First-principles data

an N dangling bond (backed by three Ga) with added F near the interface of Al2O3 on GaN(0001), 1.3 Å into the GaN from interface 2, the N face, (000-1), of GaN against Al2O3
functional: hybrid DFT (HSE06)
remark: one site in one model
shortest bond length of the F atom, to N, charge state 0: 1.437 Å